At the LDA level, CaSrO4 (space group C2/m) shows a hole conductivity effective mass (directional harmonic mean) of 1.188 m₀.